Simulation summary

compound & space group & system & theory & remark & magnetocrystalline anisotropy (positive for an easy axis) [meV/atom] & magnetocrystalline anisotropy per volume (positive for an easy axis) [MJ/m³] \\
\hline
Co1 Fe1 Pt1 & P6$_{3}$/mmc & at 3 GPa & GGA-PBEsol & doubtful & -2.745 & -35.75 \\